First-principles data

Q: What does harmonic transition-state theory on RPBE//rev-vdW-DF2 give for the dissociation of adsorbed HN(CH3)2 into adsorbed N(CH3)2 and H on Mo(321)?
A: The log10 of the forward rate constant in s⁻¹ (200 °C) is 5.8, the log10 of the forward rate constant in s⁻¹ (300 °C) is 7.0, the log10 of the forward rate constant in s⁻¹ (400 °C) is 7.9, the log10 of the backward rate constant in s⁻¹ (300 °C, per site at unit coverages) is -3.5 and the log10 of the reaction probability per collision from the gas (300 °C) is -4.0.

Task: estimate the harmonic transition-state theory on RPBE//rev-vdW-DF2 result for CH4* → CH3* + H* on Ru(0001) precovered with 6.9 × 10¹⁴ CH3 cm⁻² (lateral cell area: 1.02 nm²) (remark: the reactant is unbound in this method, so this means little).
Answer: log10 of the forward rate constant in s⁻¹ (200 °C) -1.1, log10 of the forward rate constant in s⁻¹ (300 °C) 0.9 and log10 of the forward rate constant in s⁻¹ (400 °C) 2.3

Q: What does harmonic transition-state theory on optB88-vdW//rev-vdW-DF2 give for the reaction Rh(acac)* + H* → Rh* + Hacac* on Rh(111) (Hacac: acetylacetone (enol), acac: acetylacetonate) (remark: the same calculation in rev-vdW-DF2 missed its lab check on barriers; the saddle is only one stage's, and another may be higher; DFT didn't follow the whole path)?
A: The log10 of the forward rate constant in s⁻¹ (200 °C, per site at unit coverages) is 1.1, the log10 of the forward rate constant in s⁻¹ (300 °C, per site at unit coverages) is 3.1, the log10 of the forward rate constant in s⁻¹ (400 °C, per site at unit coverages) is 4.6 and the log10 of the backward rate constant in s⁻¹ (300 °C, per site at unit coverages) is 8.5.